Compound & Symmetry & Case & Functional & Result \\
\hline
Mo2V2S3Te5 & P3m1 & neutral Mo vacancy (site 1 of 2), 36-atom cell, from the pure elements & rVV10 & energy of formation 3.1 eV \\
TlCuF3 & I4/mcm & - & PBEsol & ΔH_f -1.6 eV atom⁻¹ \\